Simulation summary

[ωB97M-V//r2SCAN+rVV10] bare GaP(110), etch step SF4(g) → F (on 1 Ga) + SF3 (on 1 P) (SF4 breaking its S-F bond), 1.25 nm² cell (remark: not checked against measurements): energy of reaction, separated reactants to product = -0.70 eV
[DD-RSH-CAM] 1T-hafnium disulphide, rhenium-for-hafnium substitution (remark: spin-orbit coupling matters here, and is left out; less sure for a partly filled d or f shell): acceptor level (0/-1) above Ev = 1.74 eV, acceptor level (0/-1) below Ec = 0.32 eV
[DFT-HSE06] corundum (aluminum oxide), complex of a silicon-for-aluminum substitution and a carbon-for-aluminum substitution, charge +1, spin 1/2, about C3 symmetry, nucleus: Al with 6 O at 1.84 to 1.97 Å, 2.84 Å from the atom with the most spin, mean of 3 alike (remark: the isotropic part lacks core polarization): ²⁷Al principal hyperfine constant Aii (smallest in magnitude) = 1.54 MHz, intermediate-magnitude principal component of A(²⁷Al) = 1.63 MHz, largest-magnitude principal component of A(²⁷Al) = 4.47 MHz
[optB88-vdW//rev-vdW-DF2] surface reaction AlCl₃(ads) → AlCl₂(ads) + Cl(ads) on Al/Ir-terminated IrAl(110) initially covered with CH₂CHCH₂ at 2.9 per nm², cell cross-section 1.02 nm^2 (remark: the same calculation in rev-vdW-DF2 missed its lab check on clean surfaces' barriers; the saddle has no imaginary mode on a rigid slab): ETS − EIS, with the adsorbed reactant as initial state = 0.54 eV, transition-state energy referenced to the vapour-phase reactant = -1.99 eV
[ωB97M-V/SMD//B3LYP-D4] wet-etch scission of the Si-Si bond of the Si-rich SiN_x model cluster SiH₂(NH₂)-SiH₃ by HF₂⁻, 3 additional explicit water molecules, 1 M etchant, associative mechanism (remark: this method missed its lab check): gas-phase ΔEel part of the activation Gibbs energy at 25 °C = -5.8 kJ/mol, continuum solvation term of the activation Gibbs energy ΔG‡ at 25 °C = -28.3 kJ/mol, ΔZPE‡ at 25 °C = 21.2 kJ/mol, thermal contribution to the activation enthalpy (excluding zero-point energy) at 25 °C = -2.3 kJ/mol, -TΔS term in the Gibbs free energy barrier at 25 °C = 55.3 kJ/mol
[DFT-r2SCAN] crystalline Si₃Ge (P-4m2) with 3.8×10²⁰ cm⁻³ of Tl impurities at 3.12% Ge-site occupancy, ordered alloy, neutral dopants in a periodic supercell, undoped r2SCAN lattice parameters, without SOC (remark: not checked against measurements): ΔE on doping of the lowest split VBM level = -0.366 eV, share of the valence-band-edge spectral weight in the lowest split level = 21 %, energy shift upon doping of the second-lowest component of the split valence band maximum = 0.159 eV, spectral weight of the second-lowest sublevel of the split valence band edge = 78 %
[LAK on r2SCAN geometries] non-crystalline In-Zn oxide of metal composition In:Zn = 1:2, In atom (bonded to 6 O; 3.24 Å from the defect) at interstitial H (charge -1; as a hydroxyl; nearest metals Zn at 2.4 Å, In at 2.5 Å, Zn at 2.6 Å, In at 2.7 Å and Zn at 2.7 Å) (remark: such values missed their lab check, which had only other elements; a learned potential made the glass; it may ionize in a larger cell; metals trap two of the electrons, and in HSE06 such forms are almost never as stable as charge +1): nuclear quadrupole interaction constant C_Q(¹¹⁵In) = -229 MHz
[PW6B95-D3(BJ)//ωB97X-D3(BJ) (ωB97X-V for some structures)] reactant complex (RC) for ReCl₅ + HN(CH₃)₂ → Re(N(CH₃)₂)Cl₄ + HCl (protolysis, gas phase), S = 1 (remark: not checked against measurements; strong spin-orbit coupling is left out): H_rel (298 K, separated reactants as zero) = -123.8 kJ/mol
[DFT-HSE06] 4H-SiC (P63mc), Cl on C's site next to Ti on Si's site, 4H polytype, charge +1, spin 1, on the quasi-cubic site of C and the quasi-cubic site of Si, about Cs symmetry, nucleus: Si with 4 C at 1.87 to 1.90 Å, 4.8 Å from the atom with the most spin, mean of 2 alike (remark: the ground state is unsure): spin-up minus spin-down electron count in the atom's Voronoi cell = 0.018 electrons, atomic s spin population ρs (PAW sphere) = 0.003 electrons, l = 1 component of the spin population in the atom's PAW sphere = 0.003 electrons, d-orbital spin population in the atom's PAW sphere = 0.003 electrons
[PBEsol ΔSCF on r2SCAN+rVV10 geometries] clean (101̄0) surface of β-Si₃N₄, F atom (in F4W; bonded to W; one of 4 alike) of reacted WF6 (split into F4W (on N) and 2 × F (on Si)), adsorbed at an areal density of 0.76/nm² (remark: its lab check passed, but had no case like this; other products may be lower; less sure, as electrons probably drifted into a level that the hole pulls down): binding energy Eb of the fluorine 1s level with respect to the vacuum level of the surface without adsorbates (calibrated to one measured line) = 690.65 eV
[DFT-r2SCAN] CuAl₂ (copper dialuminide) (I4/mcm), free-standing (110) slab, 3.11 nm thick,, [001] transport at 300 K, 29-atomic-layer slab with two Al-terminated surfaces, each cleaved 1.35 Å above the underlying Al layer, top side carrying an ordered F adlayer of 4.9 × 10¹⁴ atoms/cm², from projections onto atom-centered spheres: fraction of the ballistic conductance carried by layer 18 from the top (Al) = 1.7 %, fraction of the ballistic conductance carried by layer 19 from the top (Cu) = 8.2 %, fraction of the ballistic conductance carried by layer 20 from the top (Al) = 1.6 %, fraction of the ballistic conductance carried by layer 21 from the top (Al) = 3.3 %, fraction of the ballistic conductance carried by layer 22 from the top (Al) = 1.6 %, fraction of the ballistic conductance carried by layer 23 from the top (Cu) = 8.0 %
[DFT (LDA)] perovskite CaTiO3 with 1 In for Ti and 1 F for O in 8 formula units, lowest arrangement found, stress-free, space group P1, pseudocubic axes a ≤ b ≤ c (remark: not checked against measurements; functionals disagree on how polar it is; the cell is polar, so this may be a frozen ferroelectric's response; includes local shifts around the defects): polarization estimated from nominal ionic charges = 3.9 μC/cm²
[optB88-vdW//rev-vdW-DF2] reaction SiCH3* → CH3* + Si* on Ni-terminated δ-Ni2Si(100) (axes b < a < c) precovered with 13.4 Si per nm², cell cross-section 1.05 nm^2 (remark: the same calculation in rev-vdW-DF2 missed its lab check on clean surfaces' barriers; the surface itself rearranges): ETS − EIS, with the adsorbed reactant as initial state = 1.75 eV, transition-state energy relative to the separately adsorbed products = 2.14 eV, change in transition-state energy from the clean surface, with both energies relative to the gas = 1.23 eV
[HISS] oxygen vacancy in amorphous In–Ta–O (In:Ta = 5:1) (remark: a learned potential made the glass; not checked against measurements; single trapped electrons weren't searched, and may be lower in hybrids; at some sites another trap is over 1 eV lower): σ_sites of the +2/0 transition level, both charges at a single site = 0.41 eV
[r2SCAN on HSE06 geometries] GaAs (gallium(III) arsenide), complex of a tellurium-for-arsenic substitution and a gallium antisite on the arsenic site, charge 0, spin 1/2, about Cs symmetry, nucleus: As with 4 Ga at 2.43 to 2.49 Å, 3.96 Å from the atom with the most spin, mean of 2 alike (remark: the isotropic part lacks core polarization; in a test radical the isotropic part was over 25% off the all-electron value): isotropic part of the ⁷⁵As hyperfine interaction = 34.4 MHz, ⁷⁵As anisotropic HFCC (A∥ − A_iso)/2 = 10.6 MHz
[RPBE//rev-vdW-DF2] the reaction CH3OH* → CH3* + OH* on Mo(321) precovered with 1.2 C6H6 per nm², 1.67 nm² cell (remark: not checked against measurements): energy of reaction with all species adsorbed separately = -2.11 eV